According to hybrid DFT (HSE06), In4ScLuS8 [C2/m] has a near-Fermi-level density of states (DOS, window half-width ≈ 0.4 eV) of 0.330 states/eV per atom.